Calculated properties

C8H24In2N2 [#14] by r2SCAN+D3(BJ) (remark: doubtful: two programs disagree under rVV10) -> cell volume per atom 9.5 Å^3/atom
Cd-Y-Fe compound Cd3Y4Fe2 [#10], spins ferromagnetic by SCAN+rVV10 -> calculated bandgap energy 0.00 eV
silver hydride (AgH) [#186] by PBEsol -> cell length a 3.151 angstrom, c lattice constant 5.063 angstrom, ρ 8.305 g/cm³, mean nearest-neighbour distance 1.919 angstrom
LiUFe4P4 (lithium uranium iron phosphide) [#65] by PET-OMat-S (machine-learned potential) -> formation energy per atom -0.74 eV/atom
NaCu2LaAs2 (sodium copper lanthanum arsenide) [#164] by PET-OMAD-S (machine-learned potential) -> cell volume per atom 20.1 Å^3/atom
Ga7N2P3As2 [#160] by PBEsol -> calculated bandgap energy 0.00 eV
palmierite-type Ba3Nb2O8 [R-3m], +1% biaxial strain in the (0001) plane, other dimensions held by r²SCAN -> strain energy per atom 1.076 meV per atom, mean in-plane normal stress in the tension-positive convention 1.349 GPa
stannite Cu2ZnGeS4 [I-42m] by N12 -> median of the optical transition energies 5.140 eV
C4H10N4O2 [#14], +5.4% shear strain between [010] and [001] by HSE06+D3 -> mean nearest-neighbour distance 1.085 angstrom, shortest H nearest-neighbour distance 0.991 angstrom, distance from H to its farthest first-shell neighbor 1.094 angstrom
La2W2C3 [C2/m] by GAM -> formation energy per atom 0.40 eV/atom
Cs5AuO2Te [#123] by SCAN+rVV10 -> electron effective mass m* 1.00 m₀
SnV4CGe4 [#119] by r²SCAN -> cell volume per atom 20.5 Å^3/atom
HfTa2TiO8 (hafnium tantalum titanium oxide) [#10], at 2.5 GPa by PBEsol -> magnetic moment 0.11 μB per atom
Cs2LiRhF6 [P-3m1] by PBEsol -> cell volume per atom 16.9 Å^3/atom
RaAs2O6 [#162] by TASK (remark: doubtful) -> reciprocal of the direction-averaged inverse hole effective mass 2.083 m₀
InSiGe2C3N [#6] by PET-MAD-S 1.6+D3(BJ) (machine-learned potential) (remark: without LO-TO splitting) -> highest phonon wavenumber at q = 0 (without LO–TO splitting) 802 cm-1
Sn2GeSe6 [#148] by r²SCAN -> reciprocal of the direction-averaged inverse hole effective mass 0.403 m₀
niobium monosulfide (NbS) [#187], +0.75% uniaxial strain along [1-100] by r²SCAN -> mean transverse normal strain -0.189 %
La-Au-In compound La2Au6In [#225] by MS2 (remark: doubtful) -> DOS near EF (about ±0.2 eV) 0.588 states/eV per atom
NbMo [Cmmm] by mBEEF -> DOS near EF (about ±0.2 eV) 0.585 states/eV per atom, ⟨vF⟩ 8.067 10⁵ m/s
Fe3Cu4 [R3], +1.5% biaxial strain in the (10-10) plane by PET-OMat-S (machine-learned potential) -> cell volume per atom 12.0 Å^3/atom
Ge4SnS2Se3 [#166] by LAK (remark: doubtful: it includes the strain energy of another functional's geometry) -> formation energy per atom -0.06 eV/atom
TiAsO4F [#12] by SevenNet-0 (machine-learned potential) -> lowest Γ-point phonon frequency excluding acoustic modes (imaginary reported as negative) -40.02 cm-1
Ti-Co-Zn compound Ti5CoZn4 [#123] by PBEsol -> DOS near EF (about ±0.2 eV) 0.682 states/eV per atom, arithmetic mean of the Voigt and Reuss shear moduli 28.94 GPa, VRH Young's modulus 81.13 GPa, C11 169.6 GPa, C12 121.0 GPa, C13 128.4 GPa